Simulation summary

TM run on InWTiC [No. 186] finished: calculated band gap = 0.00 eV